Simulation summary

Compound & Symmetry & Case & Method & Calculated band gap E_g [eV] & lab value \\
\hline
monoclinic Ge4Si & C2/m, No. 12 & (100) facet, 11.5 Å film, hydrogen-capped & GGA-PBEsol & 0.91 & bulk Ge0.8Si0.2 (alloy, Fd-3m): band gap 0.86 eV (single crystal) \\